Sr2AsH (P4/mmm), neutral hydrogen-site vacancy, 32-atom cell, from the pure elements
functional: DFT (PBEsol)
defect formation energy: 1.34 eV